First-principles data

Q: What does DFT-PBE give for Mg2HfSiAs4 (space group I-4) (remark: doubtful: it includes the strain energy of another functional's geometry)?
A: The ΔH_mix relative to MgSiAs2 (I-42d) and MgHfAs2 (I-42d) is 32.38 meV atom⁻¹.